When a defect pair of a N-for-O substitution and a N-for-O substitution in bixbyite diindium trioxide (charge +3, spin 1/2, about C1 symmetry, nucleus: In with 5 O at 2.08 to 2.17 Å, 2.75 Å from the atom with the most spin) is calculated with hybrid DFT (HSE06), the NQCC of ¹¹⁵In is 233 MHz, the EFG asymmetry parameter η is 0.17, the Voronoi atomic spin population ρ is 0.005 electrons, the atomic s spin population ρs (PAW sphere) is 0.001 electrons, the integrated p spin density inside the atomic PAW sphere is 0.001 electrons and the integrated d spin density inside the atomic PAW sphere is 0.001 electrons. We ran hybrid DFT (HSE06) on a defect pair of a Sn-for-In substitution and an In monovacancy in InGaZnO4 (indium gallium zinc oxide) (P2/m) (Ga and Zn ordered in rows, charge -1, spin 1/2, on the In site with 6 O at a mean 2.19 Å and the In site with 6 O at a mean 2.19 Å, about C1 symmetry, nucleus: In with 6 O at 2.09 to 2.27 Å, 2.23 Å from the atom with the most spin) and found that its NQCC of ¹¹⁵In is 158 MHz, its EFG asymmetry parameter η is 0.58, its Voronoi atomic spin population ρ is -0.005 electrons, its atomic s spin population ρs (PAW sphere) is -0.003 electrons and its integrated p spin density inside the atomic PAW sphere is -0.005 electrons.